DFT results

Task: estimate the DFT (LDA) result for ordered Ge0.375Sn0.625 (R3m, #160).
Answer: calculated band gap 0.0 eV

Q: What does hybrid DFT (HSE06) give for Sc2Hf2O7 (C2/m, #12)?
A: The calculated band gap is 6.1 eV.

Task: estimate the MS-B86bl result for HfFeGa5 (P4/mmm, #123) ([100] axis strained uniaxially by -3.6%).
Answer: calculated band gap 0.0 eV

Q: What does DFT (r2SCAN) give for LaCuAs (P-6m2, #187)?
A: The calculated band gap is 0.0 eV.

Q: What does PBE0 give for KSO4 (P-1, #2) (remark: doubtful: it relaxed to a cell whose proportions differ from the given one's by over 8%)?
A: The calculated band gap is 7.6 eV.

Q: What does SCAN+rVV10 give for Y2LuF3Br6 (C2/m, #12)?
A: The calculated band gap is 4.0 eV.

Task: estimate the hybrid DFT (HSE06) result for Na2SrSnTe4 (I-42m, #121).
Answer: calculated band gap 1.2 eV

Q: What does vdW-DF-cx give for Ag4BC (P4/mmm, #123)?
A: The calculated band gap is 0.0 eV.

Task: estimate the GW (G0W0@PBEsol) result for BeGaAlTe4 (I-4, #82) ((001)-plane biaxial strain: -0.8%).
Answer: calculated band gap 1.7 eV

Q: What does LAK give for Ba2ZnGa (P4/mmm, #123)?
A: The calculated band gap is 0.0 eV.

Q: What does DFT (LDA) give for copper aluminium disulphide (P-4m2, #115)?
A: The calculated band gap is 1.5 eV.
As measured, CuAlS2 (chalcopyrite, I-42d) has a band gap of 3.49 eV (direct).

Q: What does PBE0 give for SrAg2Se2 (I4/mmm, #139)?
A: The calculated band gap is 1.9 eV.